Calculated properties

Compound	Case	Functional	Remark	Result
bare W(110)	bis(acetylacetonato)dioxomolybdenum adsorbed on a full inhibitor layer of acetylacetone (enol) (bound by Hacac → C5H7O2* + ½ H2; 2.7 per nm²), 1.48 nm² cell, gas at 10 Pa	transition-state theory on optB88-vdW//r2SCAN+rVV10	not checked against measurements; with estimated vibrations	log10(equilibrium coverage) of the molecularly adsorbed species at 250 °C, as a fraction of sites and with reactions neglected -5.3
bare TiN(100) surface	Mo(CO)6 adsorbed on a full inhibitor layer of trimethoxy(phenyl)silane (bound by SiPh(OMe)3 → SiC8H11O2* + CH3O*; 1.1 per nm²), 1.78 nm² cell, gas at 10 Pa	transition-state theory on rev-vdW-DF2//r2SCAN+rVV10	not checked against measurements; with estimated vibrations	log10(equilibrium coverage) of the molecularly adsorbed species at 250 °C, as a fraction of sites and with reactions neglected -7.0
AlN(0001), with NH2 on three in four of the top Al atoms and NH3 on the rest, carrying the product of N-H* + Ru(EtCp)(NC4H4) → N-Ru(EtCp)* + pyrrole	H2 adsorbed, 1.00 nm² cell, gas at 10 Pa	transition-state theory on r2SCAN+rVV10	not checked against measurements; the polar slab has an unscreened field; the precursor's own reaction is doubtful	log10(equilibrium coverage) of the molecularly adsorbed species at 250 °C, as a fraction of sites and with reactions neglected -7.5
H-terminated Ge(100)-(2×1), one H per surface dimer atom	AsH3 adsorbed, 1.28 nm² cell, gas at 10 Pa	transition-state theory on HSE06-D3(BJ)//r2SCAN+rVV10	not checked against measurements	log10(equilibrium coverage) of the molecularly adsorbed species at 250 °C, as a fraction of sites and with reactions neglected -7.6
ruthenium (0001) surface with an ordered (2×2) oxygen adlayer in hcp hollows at 1/4 monolayer coverage	MoCl5 adsorbed, 1.01 nm² cell, gas at 10 Pa	transition-state theory on r2SCAN+rVV10	not checked against measurements	log10(equilibrium coverage) of the molecularly adsorbed species at 250 °C, as a fraction of sites and with reactions neglected 0.0
GaN(0001), with OH on three in four of the top Ga atoms and H2O on the rest	Mo(CO)6 adsorbed, 1.05 nm² cell, gas at 10 Pa	transition-state theory on HSE06-D3(BJ)//r2SCAN+rVV10	not checked against measurements; the polar slab has an unscreened field; the slab has a lower form	log10(equilibrium coverage) of the molecularly adsorbed species at 250 °C, as a fraction of sites and with reactions neglected -9.0
model of the native oxide film on cobalt, wurtzite CoO(0001) with bridging OH at a surface density of 5.7 nm⁻²	(1-ethyl-1,4-cyclohexadiene)(ethylbenzene)ruthenium adsorbed, 1.40 nm² cell, gas at 10 Pa	transition-state theory on r2SCAN+rVV10	not checked against measurements; crowded by its periodic images	log10(equilibrium coverage) of the molecularly adsorbed species at 250 °C, as a fraction of sites and with reactions neglected -5.0
(0001) face of beta-Si3N4 carrying 6.0 silicon-hydrogen bonds and 6.0 NH groups per square nanometre	bis(cyclopentadienyl)ruthenium adsorbed, 1.50 nm² cell, gas at 10 Pa	transition-state theory on ωB97M-V//r2SCAN+rVV10	not checked against measurements	log10(equilibrium coverage) of the molecularly adsorbed species at 250 °C, as a fraction of sites and with reactions neglected -6.3
distorted cubic TaN(100), bare	HfCl4 adsorbed on a full inhibitor layer of acetic acid (bound by AcOH → C2H3O2* + ½ H2; 5.2 per nm²), less one molecule per cell,, 1.54 nm² cell, gas at 10 Pa	transition-state theory on r2SCAN+rVV10	not checked against measurements; its electronic state is in doubt; the ideal slab's distortion is peculiar to this cell; with estimated vibrations	log10(equilibrium coverage) of the molecularly adsorbed species at 250 °C, as a fraction of sites and with reactions neglected 0.0
bare β-Mo2N(001)	tetrakis(dimethylamido)hafnium adsorbed, 1.44 nm² cell, gas at 10 Pa	transition-state theory on r2SCAN+rVV10	not checked against measurements; r2SCAN+rVV10's magnetism here may be an artefact; the slab has a lower form	log10(equilibrium coverage) of the molecularly adsorbed species at 250 °C, as a fraction of sites and with reactions neglected 0.0
clean Co(0001)	tricarbonyl(trimethylenemethane)ruthenium adsorbed on a full inhibitor layer of butanal (bound by butanal → C4H7O* + ½ H2; 6.1 per nm²), 1.47 nm² cell, gas at 10 Pa	transition-state theory on r2SCAN+rVV10	not checked against measurements; with estimated vibrations	log10(equilibrium coverage) of the molecularly adsorbed species at 250 °C, as a fraction of sites and with reactions neglected -10.9
methyl-functionalized amorphous SiO2 (model of SiOCH) with 2.8 Si-CH3/nm² and 1.4 OH/nm²	Co(CO)3(NO) adsorbed on a full inhibitor layer of (dimethylamino)trimethylsilane (bound by SiMe3(NMe2) + H* → SiC3H9* + C2H7N; 0.7 per nm²), 1.45 nm² cell, gas at 10 Pa	transition-state theory on HSE06-D3(BJ)//r2SCAN+rVV10	not checked against measurements; its electronic state is in doubt; one patch of a glass that a learned potential made; the slab may have a lower form; with estimated vibrations	log10(equilibrium coverage) of the molecularly adsorbed species at 250 °C, as a fraction of sites and with reactions neglected -8.1
clean Mo(110)	MoF6 adsorbed on a full inhibitor layer of aniline (bound by aniline → C6H6N* + ½ H2; 2.6 per nm²), 1.54 nm² cell, gas at 10 Pa	transition-state theory on optB88-vdW//r2SCAN+rVV10	not checked against measurements; each molecule is taken to wait as the bound ion; the adsorbed precursor is ionized, so this holds only at about one per cell; with estimated vibrations	log10(equilibrium coverage) of the molecularly adsorbed species at 400 °C, as a fraction of sites and with reactions neglected 0.0
amorphous HfO2 with 6.7 OH per 100 Å² of surface	trichloro(cyclopentadienyl)hafnium adsorbed on a full inhibitor layer of aniline (bound by aniline + OH* → C6H6N* + H2O; 4.2 per nm²), less one molecule per cell,, 1.19 nm² cell, gas at 10 Pa	transition-state theory on optB88-vdW//r2SCAN+rVV10	not checked against measurements; one patch of a glass that a learned potential made; with estimated vibrations	log10(equilibrium coverage) of the molecularly adsorbed species at 250 °C, as a fraction of sites and with reactions neglected -5.6
amorphous Al2O3 with 7.2 OH per 100 Å² of surface	diethylzinc adsorbed on a full inhibitor layer of (dimethylamino)trimethylsilane (bound by SiMe3(NMe2) + H* → SiC3H9* + C2H7N; 2.7 per nm²), 1.11 nm² cell, gas at 10 Pa	transition-state theory on rev-vdW-DF2//r2SCAN+rVV10	not checked against measurements; one patch of a glass that a learned potential made; the slab has a lower form; with estimated vibrations	log10(equilibrium coverage) of the molecularly adsorbed species at 250 °C, as a fraction of sites and with reactions neglected -7.8
clean Pt(111)	tris(acetylacetonato)ruthenium adsorbed, 1.67 nm² cell, gas at 10 Pa	transition-state theory on rev-vdW-DF2//r2SCAN+rVV10	this method missed its lab check on desorption; its electronic state is in doubt; the adsorbed molecule has a nearly broken bond	log10(equilibrium coverage) of the molecularly adsorbed species at 250 °C, as a fraction of sites and with reactions neglected 0.0
hydroxylated monoclinic ZrO2(-111), with 4.5 bridging OH per nm², carrying the product of Ru(chd)(CO)3 → Ru(chd)(CO)2* + CO	H2 adsorbed, 1.33 nm² cell, gas at 10 Pa	transition-state theory on r2SCAN+rVV10	not checked against measurements	log10(equilibrium coverage) of the molecularly adsorbed species at 250 °C, as a fraction of sites and with reactions neglected -7.7
clean Cu(111)	bis(diethylamino)silane adsorbed on a full inhibitor layer of aniline (bound by aniline → C6H6N* + ½ H2; 5.4 per nm²), less one molecule per cell,, 1.48 nm² cell, gas at 10 Pa	transition-state theory on r2SCAN+rVV10	not checked against measurements; with estimated vibrations	log10(equilibrium coverage) of the molecularly adsorbed species at 250 °C, as a fraction of sites and with reactions neglected -10.1
Cl-terminated Si(100)-(2×1), one Cl per surface dimer atom	tricarbonyl(trimethylenemethane)ruthenium adsorbed, 1.18 nm² cell, gas at 10 Pa	transition-state theory on HSE06-D3(BJ)//r2SCAN+rVV10	not checked against measurements	log10(equilibrium coverage) of the molecularly adsorbed species at 250 °C, as a fraction of sites and with reactions neglected -9.8
bare C54-TiSi2(001)	H2 adsorbed on a full inhibitor layer of butanethiol (bound by BuSH → C4H9S* + H*; 5.1 per nm²), 1.57 nm² cell, gas at 10 Pa	transition-state theory on rev-vdW-DF2//r2SCAN+rVV10	r2SCAN+rVV10 missed its lab check on layers' densities and losses; the slab has a lower form	log10(equilibrium coverage) of the molecularly adsorbed species at 250 °C, as a fraction of sites and with reactions neglected -7.0
amorphous TiO2 with 4.1 OH per nm², carrying the product of O-H* + MoO2Br2 → O-MoO2Br* + HBr	H2 adsorbed, 1.46 nm² cell, gas at 10 Pa	transition-state theory on ωB97M-V//r2SCAN+rVV10	not checked against measurements; one patch of a glass that a learned potential made; the precursor's own reaction is doubtful	log10(equilibrium coverage) of the molecularly adsorbed species at 250 °C, as a fraction of sites and with reactions neglected -7.1
clean Ir(111)	MoO2Cl2 adsorbed on a full inhibitor layer of aniline (bound by aniline → aniline*; 1.3 per nm²), less one molecule per cell,, 1.59 nm² cell, gas at 10 Pa	transition-state theory on optB88-vdW//r2SCAN+rVV10	not checked against measurements; a better pose may have been missed; with estimated vibrations	log10(equilibrium coverage) of the molecularly adsorbed species at 400 °C, as a fraction of sites and with reactions neglected 0.0
amorphous Si2N2O substrate exposing 1.7 NH2, 3.4 OH and 3.4 NH sites per square nanometer	tricarbonyl(2,3-dimethylbutadiene)ruthenium adsorbed, 1.18 nm² cell, gas at 10 Pa	transition-state theory on r2SCAN+rVV10	not checked against measurements; one patch of a glass that a learned potential made; the slab has a lower form	log10(equilibrium coverage) of the molecularly adsorbed species at 250 °C, as a fraction of sites and with reactions neglected -7.5
clean Rh(111)	MoOCl4 adsorbed, 0.99 nm² cell, gas at 10 Pa	transition-state theory on r2SCAN+rVV10	a lower, reacted state exists; r2SCAN+rVV10's magnetism here may be an artefact	log10(equilibrium coverage) of the molecularly adsorbed species at 250 °C, as a fraction of sites and with reactions neglected 0.0
hexagonal La2O3(0001) surface with a hydroxyl density of 10.0 OH/nm²	bis(ethylcyclopentadienyl)ruthenium adsorbed on a full inhibitor layer of butanethiol (bound by BuSH + OH* → C4H9S* + H2O; 5.8 per nm²), less one molecule per cell,, 1.20 nm² cell, gas at 10 Pa	transition-state theory on HSE06-D3(BJ)//r2SCAN+rVV10	not checked against measurements; the slab has a lower form; the surface has many forms, and lower ones may exist; with estimated vibrations	log10(equilibrium coverage) of the molecularly adsorbed species at 250 °C, as a fraction of sites and with reactions neglected -7.5
amorphous MoO3 with 4.1 OH per nm² (a model of molybdenum's native oxide), carrying the product of Mo(cht)(CO)3 → Mo(cht)(CO)2* + CO	H2 adsorbed, 1.46 nm² cell, gas at 10 Pa	transition-state theory on optB88-vdW//r2SCAN+rVV10	not checked against measurements; one patch of a glass that a learned potential made; the precursor's own reaction is doubtful; the reference surface relaxed to a lower form	log10(equilibrium coverage) of the molecularly adsorbed species at 250 °C, as a fraction of sites and with reactions neglected -5.5